First-principles data

GGA-PBE predicts that Al$_3$PBiSb (P3m1, #156) has a B$_0$ of 52 GPa.

GGA-PBE predicts that Zn$_5$C$_2$Te (P$\bar{6}$2m, #189) has a B$_0$ of 71 GPa.

MACE-MPA-0 (machine-learned potential) predicts that ScAlO$_3$ (scandium orthoaluminate) (R32, #155) (R32 ordered phase, 88% dissimilar pairs) has a B$_0$ of 195 GPa. Measurements on ScAlO3 (orthorhombic perovskite, Pnma) find a bulk modulus of 218 GPa (298 K).

PET-OMat-S (machine-learned potential) predicts that Fe$_3$Pd (P$\bar{6}$m2, #187) has a B$_0$ of 158 GPa.